Computed values

amorphous multicomponent oxide with In, Ga and Zn cations in a mole ratio of 1:4:1, O atom (bonded to 2 Ga and 1 Zn; 3.47 Å from the defect) at an O vacancy holding one H (charge +1; as H on metal; the missing O was bonded to 1 In, 1 Ga and 1 Zn; nearest metals Ga at 1.9 Å, In at 2.1 Å, Zn at 2.2 Å, Ga at 3.5 Å and Zn at 3.6 Å)
functional: r2SCAN
remark: not checked against measurements; a learned potential made the glass; without the cell's charged background, about 0.2 eV higher per unit of positive charge; with the core hole its sign may differ
initial-state O 1s binding-energy shift (relative to its element's mean in the defect-free film): 0.50 eV
initial-state O 1s binding-energy shift (relative to the same atom without the defect): 0.03 eV

amorphous In-Ga oxide (In:Ga = 2:1), O atom (bonded to 3 Ga; 2.49 Å from the defect) at an O vacancy (charge 0; the missing O was bonded to 2 In and 1 Ga; nearest metals Ga at 1.7 Å, In at 1.9 Å, In at 2.4 Å, In at 3.0 Å and Ga at 3.1 Å)
functional: r2SCAN
remark: not checked against measurements; a learned potential made the glass; with the core hole its sign may differ
initial-state O 1s binding-energy shift (relative to its element's mean in the defect-free film): 0.36 eV
initial-state O 1s binding-energy shift (relative to the same atom without the defect): -0.10 eV

a-InGaZnO4 at a low density of 4.75 g/cm³, O atom (bonded to 2 In, 1 Ga and 1 Zn; 2.43 Å from the defect) at an O vacancy (charge +2; the missing O was bonded to 1 In, 1 Ga and 2 Zn; nearest metals Zn at 1.9 Å, Ga at 2.2 Å, In at 2.6 Å, Zn at 2.7 Å and Zn at 3.0 Å)
functional: r2SCAN
remark: not checked against measurements; a learned potential made the glass; includes a lasting rearrangement of the glass; without the cell's charged background, about 0.2 eV higher per unit of positive charge; with the core hole its sign may differ
initial-state O 1s binding-energy shift (relative to its element's mean in the defect-free film): 0.89 eV
initial-state O 1s binding-energy shift (relative to the same atom without the defect): 0.32 eV

amorphous In-Ga oxide (In:Ga = 1:2), O atom (bonded to 1 In and 2 Ga; 2.34 Å from the defect) at an O vacancy holding two H (charge +2; as one H on metal and a hydroxyl; the missing O was bonded to 1 In and 2 Ga; nearest metals Ga at 1.9 Å, In at 2.2 Å, Ga at 2.5 Å, Ga at 2.8 Å and Ga at 3.6 Å)
functional: r2SCAN
remark: not checked against measurements; a learned potential made the glass; without the cell's charged background, about 0.2 eV higher per unit of positive charge; with the core hole its sign may differ
initial-state O 1s binding-energy shift (relative to its element's mean in the defect-free film): 0.09 eV
initial-state O 1s binding-energy shift (relative to the same atom without the defect): 0.64 eV

amorphous Ga-Zn oxide (Ga:Zn = 1:1), O atom (bonded to 2 Ga and 1 Zn; 2.88 Å from the defect) at interstitial H (charge -1; as H on metal; nearest metals Ga at 1.6 Å, Ga at 2.5 Å, Zn at 2.7 Å, Ga at 2.8 Å and Zn at 3.0 Å)
functional: r2SCAN
remark: not checked against measurements; a learned potential made the glass; usually not the lowest form at this charge; includes a lasting rearrangement of the glass; without the cell's charged background, about 0.2 eV higher per unit of positive charge; with the core hole its sign may differ
initial-state O 1s binding-energy shift (relative to its element's mean in the defect-free film): 0.18 eV
initial-state O 1s binding-energy shift (relative to the same atom without the defect): 0.03 eV

amorphous In-Ga-Zn oxide (In:Ga:Zn = 1:3:6), O atom (bonded to 1 In and 2 Ga; 3.42 Å from the defect) at an O vacancy (charge +2; the missing O was bonded to 1 In, 1 Ga and 2 Zn; nearest metals Ga at 2.2 Å, Zn at 2.2 Å, Zn at 2.3 Å, In at 2.5 Å and Zn at 2.9 Å)
functional: r2SCAN
remark: not checked against measurements; a learned potential made the glass; without the cell's charged background, about 0.2 eV higher per unit of positive charge; with the core hole its sign may differ
initial-state O 1s binding-energy shift (relative to its element's mean in the defect-free film): 0.42 eV
initial-state O 1s binding-energy shift (relative to the same atom without the defect): 0.20 eV

amorphous In-Ga-Zn oxide (In:Ga:Zn = 2:1:3), O atom (bonded to 1 In and 3 Zn; 2.16 Å from the defect) at an O vacancy with one H 2.6 Å away (charge -1; as H on metal; the missing O was bonded to 3 In and 1 Zn; the metals nearest to the vacant site are In at 1.8 Å, Zn at 2.3 Å, In at 2.3 Å, In at 2.6 Å and Zn at 2.8 Å)
functional: r2SCAN
remark: not checked against measurements; a learned potential made the glass; it may ionize in a larger cell; metals trap two of the electrons, and in HSE06 such forms are almost never as stable as charge +1; without the cell's charged background, about 0.2 eV higher per unit of positive charge; with the core hole its sign may differ
initial-state O 1s binding-energy shift (relative to its element's mean in the defect-free film): -0.18 eV
initial-state O 1s binding-energy shift (relative to the same atom without the defect): 0.57 eV

amorphous In-Ga-Zn oxide (In:Ga:Zn = 3:2:1), O atom (bonded to 3 In and 1 Ga; 3.82 Å from the defect) at an O vacancy holding two H (charge 0; as two H on metals; the missing O was bonded to 1 In and 2 Ga; nearest metals Ga at 2.1 Å, In at 2.1 Å, Ga at 2.4 Å, Ga at 3.2 Å and In at 3.7 Å)
functional: r2SCAN
remark: not checked against measurements; a learned potential made the glass; with the core hole its sign may differ
initial-state O 1s binding-energy shift (relative to its element's mean in the defect-free film): 0.15 eV
initial-state O 1s binding-energy shift (relative to the same atom without the defect): 0.01 eV

amorphous ternary oxide containing indium and zinc in a mole ratio of 1 to 2, O atom (bonded to 4 Zn; 3.62 Å from the defect) at interstitial H (charge -1; as H on metal; nearest metals Zn at 1.7 Å, Zn at 2.0 Å, In at 2.0 Å, In at 2.8 Å and Zn at 3.3 Å)
functional: r2SCAN
remark: not checked against measurements; a learned potential made the glass; it may ionize in a larger cell; usually not the lowest form at this charge; without the cell's charged background, about 0.2 eV higher per unit of positive charge; with the core hole its sign may differ
initial-state O 1s binding-energy shift (relative to its element's mean in the defect-free film): 0.15 eV
initial-state O 1s binding-energy shift (relative to the same atom without the defect): -0.04 eV

amorphous In-Ga-Zn oxide (In:Ga:Zn = 3:1:1), O atom (bonded to 3 In and 1 Zn; 3.64 Å from the defect) at an O vacancy with one H 2.1 Å away (charge -1; as H on metal; the missing O was bonded to 1 In and 3 Zn; the metals nearest to the vacant site are Zn at 1.6 Å, Zn at 1.9 Å, In at 2.0 Å, Zn at 2.7 Å and Zn at 3.3 Å)
functional: r2SCAN
remark: not checked against measurements; a learned potential made the glass; it may ionize in a larger cell; metals trap two of the electrons, and in HSE06 such forms are almost never as stable as charge +1; without the cell's charged background, about 0.2 eV higher per unit of positive charge; with the core hole its sign may differ
initial-state O 1s binding-energy shift (relative to its element's mean in the defect-free film): 0.19 eV
initial-state O 1s binding-energy shift (relative to the same atom without the defect): 0.22 eV

amorphous ternary oxide containing gallium and zinc in a mole ratio of 2 to 1, O atom (bonded to 2 Ga and 1 Zn; 2.82 Å from the defect) at an O vacancy (charge +2; the missing O was bonded to 2 Ga and 1 Zn; nearest metals Ga at 2.3 Å, Ga at 2.5 Å, Ga at 2.6 Å, Zn at 3.1 Å and Ga at 3.4 Å)
functional: r2SCAN
remark: not checked against measurements; a learned potential made the glass; without the cell's charged background, about 0.2 eV higher per unit of positive charge; with the core hole its sign may differ
initial-state O 1s binding-energy shift (relative to its element's mean in the defect-free film): 0.37 eV
initial-state O 1s binding-energy shift (relative to the same atom without the defect): 0.17 eV

amorphous ternary oxide containing indium and gallium in a mole ratio of 3 to 1, O atom (bonded to 3 In; 2.99 Å from the defect) at an O vacancy (charge 0; the missing O was bonded to 2 In and 1 Ga; nearest metals In at 1.6 Å, Ga at 1.6 Å, In at 2.3 Å, In at 3.2 Å and Ga at 3.5 Å)
functional: r2SCAN
remark: not checked against measurements; a learned potential made the glass; with the core hole its sign may differ
initial-state O 1s binding-energy shift (relative to its element's mean in the defect-free film): -0.04 eV
initial-state O 1s binding-energy shift (relative to the same atom without the defect): 0.23 eV

amorphous In-Zn oxide (In:Zn = 1:1), O atom (bonded to 2 In and 2 Zn; 2.89 Å from the defect) at an O vacancy (charge +2; the missing O was bonded to 2 In and 2 Zn; nearest metals In at 2.4 Å, In at 2.7 Å, Zn at 2.7 Å, Zn at 2.7 Å and Zn at 2.7 Å)
functional: r2SCAN
remark: not checked against measurements; a learned potential made the glass; without the cell's charged background, about 0.2 eV higher per unit of positive charge; with the core hole its sign may differ
initial-state O 1s binding-energy shift (relative to its element's mean in the defect-free film): 0.30 eV
initial-state O 1s binding-energy shift (relative to the same atom without the defect): -0.01 eV

amorphous ternary oxide containing indium and zinc in a mole ratio of 5 to 1, O atom (bonded to 3 In; to 4 In without the defect; 3.15 Å from the defect) at an O vacancy holding one H (charge -1; as H on metal; the missing O was bonded to 3 In; nearest metals In at 1.7 Å, In at 1.9 Å, In at 2.3 Å, Zn at 3.0 Å and In at 3.8 Å)
functional: r2SCAN
remark: not checked against measurements; a learned potential made the glass; it may ionize in a larger cell; metals trap two of the electrons, and in HSE06 such forms are almost never as stable as charge +1; without the cell's charged background, about 0.2 eV higher per unit of positive charge; with the core hole its sign may differ
initial-state O 1s binding-energy shift (relative to its element's mean in the defect-free film): -0.28 eV
initial-state O 1s binding-energy shift (relative to the same atom without the defect): -0.27 eV

amorphous multicomponent oxide with In, Ga and Zn cations in a mole ratio of 2:3:1, O atom (bonded to 3 In; 3.07 Å from the defect) at interstitial H (charge -1; as H on metal; nearest metals In at 2.0 Å, In at 2.0 Å, Ga at 2.6 Å, Zn at 3.2 Å and In at 3.3 Å)
functional: r2SCAN
remark: not checked against measurements; a learned potential made the glass; usually not the lowest form at this charge; without the cell's charged background, about 0.2 eV higher per unit of positive charge; with the core hole its sign may differ
initial-state O 1s binding-energy shift (relative to its element's mean in the defect-free film): -0.50 eV
initial-state O 1s binding-energy shift (relative to the same atom without the defect): -0.10 eV

amorphous multicomponent oxide with In, Ga and Zn cations in a mole ratio of 4:1:1, O atom (bonded to 4 In; 2.82 Å from the defect) at interstitial H (charge -1; as a hydroxyl; nearest metals Zn at 2.5 Å, In at 2.5 Å, In at 2.7 Å, In at 2.8 Å and In at 3.0 Å)
functional: r2SCAN
remark: not checked against measurements; a learned potential made the glass; metals trap two of the electrons, and in HSE06 such forms are almost never as stable as charge +1; includes a lasting rearrangement of the glass; without the cell's charged background, about 0.2 eV higher per unit of positive charge; with the core hole its sign may differ
initial-state O 1s binding-energy shift (relative to its element's mean in the defect-free film): -0.06 eV
initial-state O 1s binding-energy shift (relative to the same atom without the defect): 0.03 eV

amorphous In-Ga-Zn oxide (In:Ga:Zn = 3:1:2), O atom (bonded to 3 In and 1 Zn; 3.92 Å from the defect) at an O vacancy holding two H (charge 0; as two H on metals; the missing O was bonded to 1 In and 2 Zn; nearest metals Zn at 2.0 Å, In at 2.0 Å, Zn at 2.3 Å, In at 3.2 Å and Ga at 3.5 Å)
functional: r2SCAN
remark: not checked against measurements; a learned potential made the glass; with the core hole its sign may differ
initial-state O 1s binding-energy shift (relative to its element's mean in the defect-free film): -0.37 eV
initial-state O 1s binding-energy shift (relative to the same atom without the defect): 0.03 eV

amorphous Ga2O3, O atom (bonded to 3 Ga; 3.30 Å from the defect) at an O vacancy (charge 0; the missing O was bonded to 3 Ga; nearest metals Ga at 1.4 Å, Ga at 1.7 Å, Ga at 2.5 Å, Ga at 3.3 Å and Ga at 3.4 Å)
functional: r2SCAN
remark: not checked against measurements; a learned potential made the glass; with the core hole its sign may differ
initial-state O 1s binding-energy shift (relative to its element's mean in the defect-free film): 0.18 eV
initial-state O 1s binding-energy shift (relative to the same atom without the defect): -0.13 eV

amorphous ternary oxide containing indium and zinc in a mole ratio of 2 to 1, O atom (bonded to 3 In; 2.83 Å from the defect) at interstitial H (charge -1; as H on metal; nearest metals Zn at 1.9 Å, In at 2.0 Å, Zn at 2.1 Å, Zn at 2.8 Å and In at 3.3 Å)
functional: r2SCAN
remark: not checked against measurements; a learned potential made the glass; usually not the lowest form at this charge; without the cell's charged background, about 0.2 eV higher per unit of positive charge; with the core hole its sign may differ
initial-state O 1s binding-energy shift (relative to its element's mean in the defect-free film): -0.10 eV
initial-state O 1s binding-energy shift (relative to the same atom without the defect): 0.03 eV

amorphous ternary oxide containing gallium and zinc in a mole ratio of 5 to 1, O atom (neighbours Ga at 1.82 Å (which has 4 O), Ga at 1.86 Å (4 O), Zn at 2.03 Å (4 O)), defect-free, quenched sample 8
functional: r2SCAN
remark: not checked against measurements; a learned potential made the glass
initial-state O 1s binding-energy shift (relative to its element's mean in the defect-free film): 0.10 eV

amorphous In-Zn oxide (In:Zn = 1:3), O atom (bonded to 1 In and 3 Zn; 2.61 Å from the defect) at interstitial H (charge -1; as H on metal; nearest metals Zn at 1.6 Å, Zn at 2.4 Å, Zn at 2.4 Å, Zn at 2.7 Å and Zn at 3.2 Å)
functional: r2SCAN
remark: not checked against measurements; a learned potential made the glass; usually not the lowest form at this charge; includes a lasting rearrangement of the glass; without the cell's charged background, about 0.2 eV higher per unit of positive charge; with the core hole its sign may differ
initial-state O 1s binding-energy shift (relative to its element's mean in the defect-free film): -0.17 eV
initial-state O 1s binding-energy shift (relative to the same atom without the defect): -0.36 eV

amorphous multicomponent oxide with In, Ga and Zn cations in a mole ratio of 2:1:2, O atom (bonded to 2 In and 1 Zn; 3.57 Å from the defect) at interstitial H (charge -1; as a hydroxyl; nearest metals Zn at 2.6 Å, In at 2.6 Å, In at 2.9 Å, In at 2.9 Å and In at 3.0 Å)
functional: r2SCAN
remark: not checked against measurements; a learned potential made the glass; it may ionize in a larger cell; metals trap two of the electrons, and in HSE06 such forms are almost never as stable as charge +1; without the cell's charged background, about 0.2 eV higher per unit of positive charge; with the core hole its sign may differ
initial-state O 1s binding-energy shift (relative to its element's mean in the defect-free film): -0.48 eV
initial-state O 1s binding-energy shift (relative to the same atom without the defect): -0.10 eV

amorphous In-Ga-Zn oxide (In:Ga:Zn = 1:1:2), O atom (bonded to 2 In, 1 Ga and 1 Zn; 3.19 Å from the defect) at an O vacancy (charge 0; the missing O was bonded to 1 In and 2 Zn; nearest metals Zn at 1.6 Å, Zn at 1.6 Å, In at 2.1 Å, Zn at 2.8 Å and In at 3.0 Å)
functional: r2SCAN
remark: not checked against measurements; a learned potential made the glass; with the core hole its sign may differ
initial-state O 1s binding-energy shift (relative to its element's mean in the defect-free film): 0.00 eV
initial-state O 1s binding-energy shift (relative to the same atom without the defect): 0.02 eV

amorphous multicomponent oxide with In, Ga and Zn cations in a mole ratio of 1:2:1, O atom (bonded to 3 Ga and 1 Zn; to 2 Ga and 1 Zn without the defect; 2.38 Å from the defect) at interstitial H (charge -1; as H on metal; nearest metals Ga at 1.6 Å, Zn at 2.1 Å, In at 2.8 Å, Zn at 3.0 Å and Zn at 3.2 Å)
functional: r2SCAN
remark: not checked against measurements; a learned potential made the glass; usually not the lowest form at this charge; without the cell's charged background, about 0.2 eV higher per unit of positive charge; with the core hole its sign may differ
initial-state O 1s binding-energy shift (relative to its element's mean in the defect-free film): -0.17 eV
initial-state O 1s binding-energy shift (relative to the same atom without the defect): -0.51 eV

amorphous In-Ga-Zn oxide (In:Ga:Zn = 5:1:6), O atom (bonded to 3 In and 1 Zn; 3.27 Å from the defect) at an O vacancy with one H 2.6 Å away (charge -1; as H on metal; the missing O was bonded to 2 In and 2 Zn; the metals nearest to the vacant site are In at 1.6 Å, In at 1.9 Å, Zn at 2.6 Å, Zn at 2.7 Å and Zn at 2.9 Å)
functional: r2SCAN
remark: not checked against measurements; a learned potential made the glass; it may ionize in a larger cell; metals trap two of the electrons, and in HSE06 such forms are almost never as stable as charge +1; without the cell's charged background, about 0.2 eV higher per unit of positive charge; with the core hole its sign may differ
initial-state O 1s binding-energy shift (relative to its element's mean in the defect-free film): 0.19 eV
initial-state O 1s binding-energy shift (relative to the same atom without the defect): 0.00 eV

amorphous ternary oxide containing indium and gallium in a mole ratio of 1 to 5, O atom (bonded to 1 In and 2 Ga; 3.06 Å from the defect) at interstitial H (charge -1; as H on metal; nearest metals Ga at 1.9 Å, In at 1.9 Å, Ga at 3.0 Å, Ga at 3.2 Å and Ga at 3.5 Å)
functional: r2SCAN
remark: not checked against measurements; a learned potential made the glass; usually not the lowest form at this charge; without the cell's charged background, about 0.2 eV higher per unit of positive charge; with the core hole its sign may differ
initial-state O 1s binding-energy shift (relative to its element's mean in the defect-free film): -0.27 eV
initial-state O 1s binding-energy shift (relative to the same atom without the defect): 0.39 eV

amorphous In-Ga oxide (In:Ga = 1:1), O atom (bonded to 3 Ga; 2.98 Å from the defect) at interstitial H (charge +1; as a hydroxyl; nearest metals Ga at 2.5 Å, In at 2.6 Å, Ga at 2.6 Å, Ga at 2.7 Å and In at 2.8 Å)
functional: r2SCAN
remark: not checked against measurements; a learned potential made the glass; includes a lasting rearrangement of the glass; without the cell's charged background, about 0.2 eV higher per unit of positive charge; with the core hole its sign may differ
initial-state O 1s binding-energy shift (relative to its element's mean in the defect-free film): 0.12 eV
initial-state O 1s binding-energy shift (relative to the same atom without the defect): 0.01 eV

amorphous In-Zn oxide (In:Zn = 1:5), O atom (bonded to 1 In and 3 Zn; to 4 Zn without the defect; 3.56 Å from the defect) at interstitial H (charge -1; as a hydroxyl; nearest metals Zn at 2.3 Å, Zn at 2.3 Å, Zn at 2.5 Å, Zn at 2.5 Å and In at 2.6 Å)
functional: r2SCAN
remark: not checked against measurements; a learned potential made the glass; it may ionize in a larger cell; metals trap two of the electrons, and in HSE06 such forms are almost never as stable as charge +1; without the cell's charged background, about 0.2 eV higher per unit of positive charge; with the core hole its sign may differ
initial-state O 1s binding-energy shift (relative to its element's mean in the defect-free film): -0.47 eV
initial-state O 1s binding-energy shift (relative to the same atom without the defect): -0.61 eV